Calculations on o-HfO$_2$ (Pca2₁, polar) with 1.56% of O sites vacant and uncompensated (shift-across path via Pbcm (O crosses the cation planes), homogeneous reversal, Hf$_{32}$O$_{63}$ cell, zero stress) with DFT-LDA (remark: not checked against measurements) yield a polarization switching barrier of 152.1 meV per formula unit, an energy of the polarization-reversed state with respect to the starting state, for a fixed dopant arrangement of 0.1 meV per formula unit and a P$_s$ = ΔP/2 along the c axis of 66.6 μC/cm2.
Calculations on a pair made of an O-site vacancy and Hf-site Ti (V$_{\mathrm{O}}$–Ti$_{\mathrm{Hf}}$) in m-HfO$_2$ (charge state +1, total spin 1/2, O site with CN = 3 (avg. O–Hf 2.08 Å), point group ≈ C1) with DD-PBE0 on HSE06 geometries yield an integrated spin density summed over all Hf sites of 0.03 electrons, an integrated spin density summed over all O sites of 0.10 electrons and an integrated spin density summed over all Ti sites of 0.87 electrons.
Calculations on a pair made of a F interstitial defect and substitutional Ga (F$_{\mathrm{i}}$–Ga$_{\mathrm{Si}}$) in Si (charge state 0, C1 symmetry) with PBEsol at r2SCAN's lattice yield a d(F–Si) at the defect (64-atom host supercell, 1 k-point) of 1.682 angstrom.
Calculations on Cl on an outer site of N in free-standing monolayer MoSi2N4 with HSE (remark: an unsure charge correction; such values missed their lab check) yield a (0/2+) charge transition level above the VBM of -0.16 eV, a (0/2+) charge transition level below the CBM of 2.44 eV, an ε(+2/0) vs. vacuum of -5.95 eV, a (2−/−) charge transition level above the VBM of 2.65 eV, a (2−/−) charge transition level below the CBM of -0.36 eV and an ε(-1/-2) vs. vacuum of -3.15 eV.
With r2SCAN on r2SCAN+rVV10 geometries, we obtain for a freestanding (011)-oriented antipolar Pbca Hf$_{0.5}$Zr$_{0.5}$O$_2$ thin film with a thickness of 3 cation layers (10.0 x 5.2 x 5.1 Å reference cell for hkl, interleaved Hf and Zr planes, uncovered surfaces) (remark: not checked against measurements; the film left that phase as it relaxed, and what it became depends on the search) a surface excess energy per unit area relative to the parent crystal, averaged over both sides of 1.487 J/m^2, an energy above the bulk monoclinic (P21/c) polymorph of 1170.2 meV per cation and an absolute difference in E$_{vac}$ between the top and bottom surfaces of 0.64 eV.
Calculations on off-center H on Si's site in CoSi2 in Fm-3m with RPBE (remark: not checked against measurements) yield a relative formation energy of H (most stable site = 0) under extreme Co-rich conditions, at which a native defect forms at no energy cost of 0.97 eV, a relative formation energy of H (most stable site = 0) under extreme Si-rich conditions, at which a native defect forms at no energy cost of 1.42 eV and a defect formation energy relative to the lowest-energy H site, with chemical potentials halfway between their extremes of 1.19 eV.
With DD-PBE0, we obtain for F on O's site in amorphous In-Ga oxide (In:Ga = 1:5) (at an O site originally bonded to Ga at 1.87 Å, Ga at 1.91 Å, Ga at 1.92 Å, Fermi level at the conduction band minimum, against ½F2 and ½O2) (remark: a learned potential made the glass; not checked against measurements; one site in one model; includes a lasting rearrangement of the glass) an E$_f$ (q = +1) of 0.00 eV and an E$_f$ (q = -1) of 0.48 eV.
With RPBE on rescaled r2SCAN geometries, we obtain for a substrate-free layer, 0.76 nm thick, parallel to the (10$\bar{1}$0) plane of WC in P$\bar{6}$m2, no. 187 (asymmetric slab of 6 atomic layers, C-terminated top surface) (remark: a lower magnetic state may have been missed; functionals differ widely on its moments) an electronic density of states at the Fermi energy, N(E$_F$) of 0.670 states/(eV atom).